Simulation summary

crystal, space group, system, functional, remark, isotropic ¹¹B hyperfine coupling constant [MHz], axial part b of the boron-11 hyperfine tensor (where A∥ = a + 2b) [MHz], nuclear quadrupole coupling constant of ¹¹B [MHz], Voronoi atomic spin population ρ [electrons]
h-BN, P63/mmc, "vacancy of B, at the measured lattice, charge 0, spin 1/2, about C2v symmetry, nucleus: B with 3 N at 1.40 to 1.45 Å, 1.4 Å from the atom with the most spin, mean of 2 alike", DD-PBE0 on HSE06 geometries, may be spin-contaminated, -9.67, 7.22, 3.53, 0.005